Simulation summary

Sc2GeC (space group R3m) / DFT-PBEsol / E_f: -0.67 eV atom⁻¹
NiAu2Cu (space group Pmmm) / DFT-r2SCAN (remark: without LO-TO splitting) / highest phonon wavenumber at q = 0 (without LO–TO splitting): 210 1/cm
KLi5F6 (space group C2/m) / DFT-PBEsol (remark: doubtful: the cell and its end members may not have kept one structure) / KF–LiF mixing energy (Fm-3m endmembers as reference): 107.9 meV per atom
CaAuLi (space group Imm2) / DFT (LDA) / softest optical mode frequency at q = 0 (negative if unstable): 55.62 1/cm